Calculated properties

1. monoclinic HfO2 in P21/c, Sr on Hf's site next to interstitial Li, charge -1, atom: Li with 5 O at 1.84 to 2.12 Å and 2 Hf at 2.43 to 2.56 Å, part of the defect: r2SCAN ΔSCF (remark: such values missed their lab check, which had only other elements) ΔEB(Li 1s) relative to Li_Hf (q = -3) 0.52 eV, initial-state term of ΔEB(Li 1s) (reference: Li on the Hf site, defect charge -3) 1.29 eV, core-hole screening contribution to the Li 1s binding-energy shift with respect to substitutional Li_Hf with charge -3 -0.77 eV